Compound	Space group	Case	Theory	Density of states within about 0.4 eV of the Fermi energy [states/eV per atom]
PdAuSn8	C2	neutral Sn vacancy (site 2 of 2), 30-atom cell	DFT (PBE)	0.459
Sn$_{2}$CuAu	R3	neutral Cu monovacancy (site 2 of 3), 24-atom cell	SCAN	0.359
IrTiO$_{4}$	P$\bar{4}$2$_{1}$m	-	DFT (PBE)	0.369
ZrTiSe4	P2/m	Bi substituting for Se (next to 2 Ti and 1 Zr), under -1.5% of biaxial strain in the (100) plane, 25% Bi	DFT (r2SCAN)	0.489